Computed values

## freestanding Hf0.5Zr0.5O2 membrane with (111) faces and 5 cation layers, derived from the polar oIII polymorph (Pca2_1), polar axis c, Hf and Zr in alternate planes, with 1 × (OH⁻ added on the positive face and H⁺ added on the negative face) per 45 Å² cell
r2SCAN+rVV10 results
remark: not checked against measurements; sensitive to the arrangement of H; the k-mesh can miss a band edge
ionization potential E_vac − E_VBM at the positively polarized surface: 6.57 eV
ionisation potential at the negatively polarised face: 6.02 eV
E_vac − E_CBM at the positive polar face: 2.43 eV
EA (negative polar face): 1.88 eV
computed bandgap (counting any surface states): 4.14 eV

## a free-standing (100) film of 6 cation layers cut from antipolar orthorhombic (Pbca) HfO2, indexed on a 10.0 × 5.2 × 5.0 Å cell, with 2 H2O taken up on each face per 26 Å² cell
r2SCAN+rVV10 results
remark: the same calculation in HSE06 missed its lab check; sensitive to the arrangement of H; the k-mesh can miss a band edge
ionisation potential from the bulk valence band maximum averaged over the two faces: 7.38 eV